## amorphous InGaZnO4, Ga atom (bonded to 4 O; 3.04 Å from the defect) at interstitial H (charge +1; as a hydroxyl; nearest metals Ga at 2.5 Å, Zn at 2.5 Å, Zn at 2.5 Å, Zn at 2.6 Å and Ga at 3.0 Å)
r²SCAN results
remark: not checked against measurements; a learned potential made the glass; without the cell's charged background, about 0.2 eV higher per unit of positive charge; with the core hole its sign may differ
initial-state ΔBE(Ga 1s) vs. the Ga mean in the defect-free film: 0.22 eV
Ga 1s binding energy shift in the initial-state approximation, relative to the same atom without the defect: 0.12 eV

## In-Ga-Zn oxide (amorphous, 1:3:2 metal atomic ratio), Ga atom (bonded to 4 O; 3.51 Å from the defect) at an O vacancy holding two H (charge 0; as two H on metals; the missing O was bonded to 2 In, 1 Ga and 1 Zn; nearest metals In at 1.6 Å, Ga at 1.8 Å, Zn at 2.7 Å, In at 3.3 Å and Ga at 3.8 Å)
r²SCAN results
remark: not checked against measurements; a learned potential made the glass; the structure isn't a minimum in HSE06; includes a lasting rearrangement of the glass; with the core hole its sign may differ
initial-state ΔBE(Ga 1s) vs. the Ga mean in the defect-free film: 0.43 eV
Ga 1s binding energy shift in the initial-state approximation, relative to the same atom without the defect: 0.17 eV

## amorphous In-Ga-Zn oxide (In:Ga:Zn = 1:3:6), Ga atom (with a share of the trapped electrons; neighbours O at 1.86, 1.89 and 1.97 Å; nearest metal Ga at 2.58 Å; 1.31 Å from the defect) at an O vacancy (charge 0; the missing O was bonded to 2 Ga and 1 Zn; nearest metals Ga at 1.3 Å, Ga at 1.3 Å, Zn at 3.0 Å, Zn at 3.0 Å and Zn at 3.5 Å)
r²SCAN results
remark: not checked against measurements; a learned potential made the glass; includes a lasting rearrangement of the glass; with the core hole its sign may differ
initial-state ΔBE(Ga 1s) vs. the Ga mean in the defect-free film: -0.02 eV
Ga 1s binding energy shift in the initial-state approximation, relative to the same atom without the defect: 0.02 eV

## amorphous In-Ga-O with In:Ga = 1:1, Ga atom (neighbours O at 1.90, 1.96, 1.99 and 2.17 Å; H at 1.67 Å; nearest metal Ga at 3.05 Å; 1.67 Å from the defect) at an O vacancy holding one H (charge +1; as H on metal; the missing O was bonded to 1 In and 2 Ga; nearest metals Ga at 1.8 Å, Ga at 2.2 Å, In at 2.5 Å, Ga at 2.8 Å and In at 3.6 Å)
r²SCAN results
remark: not checked against measurements; a learned potential made the glass; without the cell's charged background, about 0.2 eV higher per unit of positive charge; with the core hole its sign may differ
initial-state ΔBE(Ga 1s) vs. the Ga mean in the defect-free film: 0.26 eV
Ga 1s binding energy shift in the initial-state approximation, relative to the same atom without the defect: 0.19 eV

## amorphous In-Ga-Zn oxide (In:Ga:Zn = 2:1:2), Ga atom (bonded to 4 O; 2.59 Å from the defect) at interstitial H (charge -1; as a hydroxyl; nearest metals Zn at 2.5 Å, In at 2.6 Å, Ga at 2.6 Å, Zn at 2.6 Å and Zn at 2.7 Å)
r²SCAN results
remark: not checked against measurements; a learned potential made the glass; it may ionize in a larger cell; metals trap two of the electrons, and in HSE06 such forms are almost never as stable as charge +1; without the cell's charged background, about 0.2 eV higher per unit of positive charge; with the core hole its sign may differ
initial-state ΔBE(Ga 1s) vs. the Ga mean in the defect-free film: 0.28 eV
Ga 1s binding energy shift in the initial-state approximation, relative to the same atom without the defect: -0.06 eV

## In-Ga-Zn oxide (amorphous, 2:2:1 metal atomic ratio), Ga atom (bonded to 4 O; 3.42 Å from the defect) at interstitial H (charge +1; as a hydroxyl; nearest metals Zn at 2.4 Å, In at 2.4 Å, Zn at 2.6 Å, Ga at 2.7 Å and Zn at 2.9 Å)
r²SCAN results
remark: not checked against measurements; a learned potential made the glass; without the cell's charged background, about 0.2 eV higher per unit of positive charge; with the core hole its sign may differ
initial-state ΔBE(Ga 1s) vs. the Ga mean in the defect-free film: 0.33 eV
Ga 1s binding energy shift in the initial-state approximation, relative to the same atom without the defect: 0.10 eV

## In-Ga-Zn oxide (amorphous, 4:2:3 metal atomic ratio), Ga atom (neighbours O at 1.87, 1.89, 1.93 and 1.94 Å; H at 1.81 Å; nearest metal In at 3.02 Å; 1.81 Å from the defect) at interstitial H (charge -1; as H on metal; nearest metals Ga at 1.8 Å, In at 1.8 Å, Zn at 2.5 Å, In at 2.8 Å and Ga at 2.8 Å)
r²SCAN results
remark: not checked against measurements; a learned potential made the glass; usually not the lowest form at this charge; without the cell's charged background, about 0.2 eV higher per unit of positive charge; with the core hole its sign may differ
initial-state ΔBE(Ga 1s) vs. the Ga mean in the defect-free film: 0.22 eV
Ga 1s binding energy shift in the initial-state approximation, relative to the same atom without the defect: -0.13 eV

## amorphous Ga-Zn-O with Ga:Zn = 5:1, Ga atom (bonded to 4 O; 3.01 Å from the defect) at an O vacancy holding one H (charge -1; as H on metal; the missing O was bonded to 2 Ga and 2 Zn; nearest metals Ga at 1.4 Å, Ga at 1.7 Å, Ga at 2.1 Å, Ga at 3.0 Å and Ga at 3.6 Å)
r²SCAN results
remark: not checked against measurements; a learned potential made the glass; metals trap two of the electrons, and in HSE06 such forms are almost never as stable as charge +1; without the cell's charged background, about 0.2 eV higher per unit of positive charge; with the core hole its sign may differ
initial-state ΔBE(Ga 1s) vs. the Ga mean in the defect-free film: 0.31 eV
Ga 1s binding energy shift in the initial-state approximation, relative to the same atom without the defect: -0.08 eV

## amorphous Ga2O3, Ga atom (bonded to 5 O; to 4 O without the defect; 3.53 Å from the defect) at interstitial H (charge -1; as H on metal; nearest metals Ga at 1.5 Å, Ga at 2.7 Å, Ga at 2.9 Å, Ga at 3.1 Å and Ga at 3.4 Å)
r²SCAN results
remark: not checked against measurements; a learned potential made the glass; usually not the lowest form at this charge; without the cell's charged background, about 0.2 eV higher per unit of positive charge; with the core hole its sign may differ
initial-state ΔBE(Ga 1s) vs. the Ga mean in the defect-free film: -0.22 eV
Ga 1s binding energy shift in the initial-state approximation, relative to the same atom without the defect: -0.06 eV

## In-Ga-Zn oxide (amorphous, 1:1:2 metal atomic ratio), Ga atom (neighbours O at 1.81, 1.82, 1.85 and 1.89 Å; nearest metal Zn at 2.84 Å), quenched sample no. 2, free of defects
r²SCAN results
remark: not checked against measurements; a learned potential made the glass
initial-state ΔBE(Ga 1s) vs. the Ga mean in the defect-free film: 0.09 eV

## In-Ga-Zn oxide (amorphous, 10:1:1 metal atomic ratio), Ga atom (neighbours O at 1.79, 1.84 and 1.85 Å; H at 1.63 Å; nearest metal In at 3.11 Å; 1.63 Å from the defect) at an O vacancy holding one H (charge +1; as H on metal; the missing O was bonded to 2 In and 1 Ga; nearest metals Ga at 2.0 Å, In at 2.4 Å, In at 2.7 Å, In at 3.1 Å and In at 3.3 Å)
r²SCAN results
remark: not checked against measurements; a learned potential made the glass; without the cell's charged background, about 0.2 eV higher per unit of positive charge; with the core hole its sign may differ
initial-state ΔBE(Ga 1s) vs. the Ga mean in the defect-free film: 0.22 eV
Ga 1s binding energy shift in the initial-state approximation, relative to the same atom without the defect: 0.37 eV

## amorphous Ga-Zn-O with Ga:Zn = 1:2, Ga atom (bonded to 4 O; 3.72 Å from the defect) at an O vacancy (charge 0; the missing O was bonded to 2 Ga and 1 Zn; nearest metals Ga at 1.5 Å, Ga at 1.6 Å, Zn at 2.0 Å, Zn at 2.7 Å and Zn at 3.6 Å)
r²SCAN results
remark: not checked against measurements; a learned potential made the glass; with the core hole its sign may differ
initial-state ΔBE(Ga 1s) vs. the Ga mean in the defect-free film: 0.32 eV
Ga 1s binding energy shift in the initial-state approximation, relative to the same atom without the defect: 0.10 eV

## amorphous In-Ga-O with In:Ga = 1:5, Ga atom (neighbours O at 1.95, 1.96, 1.98 and 1.99 Å; H at 1.72 Å; nearest metal Ga at 3.00 Å; 1.72 Å from the defect) at an O vacancy holding one H (charge +1; as H on metal; the missing O was bonded to 3 Ga; nearest metals Ga at 1.9 Å, Ga at 2.1 Å, Ga at 2.3 Å, In at 3.0 Å and Ga at 3.4 Å)
r²SCAN results
remark: not checked against measurements; a learned potential made the glass; without the cell's charged background, about 0.2 eV higher per unit of positive charge; with the core hole its sign may differ
initial-state ΔBE(Ga 1s) vs. the Ga mean in the defect-free film: 0.72 eV
Ga 1s binding energy shift in the initial-state approximation, relative to the same atom without the defect: 0.37 eV

## In-Ga-Zn oxide (amorphous, 4:1:1 metal atomic ratio), Ga atom (bonded to 5 O; 3.95 Å from the defect) at an O vacancy holding one H (charge +1; as H on metal; the missing O was bonded to 3 In and 1 Ga; nearest metals In at 2.1 Å, Ga at 2.2 Å, In at 2.3 Å, In at 2.7 Å and Zn at 3.0 Å)
r²SCAN results
remark: not checked against measurements; a learned potential made the glass; without the cell's charged background, about 0.2 eV higher per unit of positive charge; with the core hole its sign may differ
initial-state ΔBE(Ga 1s) vs. the Ga mean in the defect-free film: 0.41 eV
Ga 1s binding energy shift in the initial-state approximation, relative to the same atom without the defect: 0.16 eV

## In-Ga-Zn oxide (amorphous, 1:4:1 metal atomic ratio), Ga atom (bonded to 4 O; 2.42 Å from the defect) (the lower in shift of 2 such) at interstitial H (charge -1; as a hydroxyl; nearest metals Ga at 2.4 Å, Ga at 2.4 Å, Ga at 2.4 Å, Ga at 2.5 Å and Ga at 2.8 Å)
r²SCAN results
remark: not checked against measurements; a learned potential made the glass; it may ionize in a larger cell; metals trap two of the electrons, and in HSE06 such forms are almost never as stable as charge +1; without the cell's charged background, about 0.2 eV higher per unit of positive charge; with the core hole its sign may differ
initial-state ΔBE(Ga 1s) vs. the Ga mean in the defect-free film: 0.25 eV
Ga 1s binding energy shift in the initial-state approximation, relative to the same atom without the defect: 0.09 eV

## amorphous In-Ga-Zn oxide (In:Ga:Zn = 2:1:1), Ga atom (with a share of the trapped electrons; neighbours O at 1.88, 1.92 and 1.99 Å; nearest metal Zn at 2.55 Å; 1.58 Å from the defect) at an O vacancy holding one H (charge -1; as H on metal; the missing O was bonded to 1 Ga and 2 Zn; nearest metals Zn at 1.6 Å, Ga at 1.6 Å, Zn at 2.2 Å, Zn at 2.6 Å and In at 3.3 Å)
r²SCAN results
remark: not checked against measurements; a learned potential made the glass; the structure isn't a minimum in HSE06; it may ionize in a larger cell; metals trap two of the electrons, and in HSE06 such forms are almost never as stable as charge +1; without the cell's charged background, about 0.2 eV higher per unit of positive charge; with the core hole its sign may differ
initial-state ΔBE(Ga 1s) vs. the Ga mean in the defect-free film: -0.09 eV
Ga 1s binding energy shift in the initial-state approximation, relative to the same atom without the defect: -0.04 eV

## In-Ga-Zn oxide (amorphous, 2:3:1 metal atomic ratio), Ga atom (neighbours O at 1.84, 2.00, 2.03 and 2.10 Å; H at 1.61 Å; nearest metal In at 3.08 Å; 1.61 Å from the defect) at an O vacancy holding one H (charge +1; as H on metal; the missing O was bonded to 1 In and 2 Ga; nearest metals Ga at 1.8 Å, In at 2.2 Å, Ga at 2.9 Å, Ga at 3.4 Å and Ga at 3.6 Å)
r²SCAN results
remark: not checked against measurements; a learned potential made the glass; includes a lasting rearrangement of the glass; without the cell's charged background, about 0.2 eV higher per unit of positive charge; with the core hole its sign may differ
initial-state ΔBE(Ga 1s) vs. the Ga mean in the defect-free film: 0.39 eV
Ga 1s binding energy shift in the initial-state approximation, relative to the same atom without the defect: -0.03 eV

## In-Ga-Zn oxide (amorphous, 3:1:1 metal atomic ratio), Ga atom (bonded to 4 O; 3.76 Å from the defect) at interstitial H (charge -1; as a hydroxyl; nearest metals Ga at 2.4 Å, Zn at 2.7 Å, Ga at 2.8 Å, Zn at 2.8 Å and Zn at 3.0 Å)
r²SCAN results
remark: not checked against measurements; a learned potential made the glass; it may ionize in a larger cell; metals trap two of the electrons, and in HSE06 such forms are almost never as stable as charge +1; includes a lasting rearrangement of the glass; without the cell's charged background, about 0.2 eV higher per unit of positive charge; with the core hole its sign may differ
initial-state ΔBE(Ga 1s) vs. the Ga mean in the defect-free film: 0.49 eV
Ga 1s binding energy shift in the initial-state approximation, relative to the same atom without the defect: 0.17 eV

## In-Ga-Zn oxide (amorphous, 3:2:1 metal atomic ratio), Ga atom (bonded to 5 O; 3.74 Å from the defect) at interstitial H (charge -1; as a hydroxyl; nearest metals Zn at 2.5 Å, Ga at 2.5 Å, In at 2.7 Å, In at 2.8 Å and Ga at 3.0 Å)
r²SCAN results
remark: not checked against measurements; a learned potential made the glass; metals trap two of the electrons, and in HSE06 such forms are almost never as stable as charge +1; without the cell's charged background, about 0.2 eV higher per unit of positive charge; with the core hole its sign may differ
initial-state ΔBE(Ga 1s) vs. the Ga mean in the defect-free film: 0.16 eV
Ga 1s binding energy shift in the initial-state approximation, relative to the same atom without the defect: -0.03 eV

## amorphous In-Ga-O with In:Ga = 1:2, Ga atom (bonded to 4 O; 3.71 Å from the defect) at an O vacancy holding one H (charge +1; as H on metal; the missing O was bonded to 4 In; nearest metals In at 2.1 Å, In at 2.2 Å, In at 2.3 Å, Ga at 3.3 Å and In at 3.6 Å)
r²SCAN results
remark: not checked against measurements; a learned potential made the glass; without the cell's charged background, about 0.2 eV higher per unit of positive charge; with the core hole its sign may differ
initial-state ΔBE(Ga 1s) vs. the Ga mean in the defect-free film: -0.01 eV
Ga 1s binding energy shift in the initial-state approximation, relative to the same atom without the defect: 0.07 eV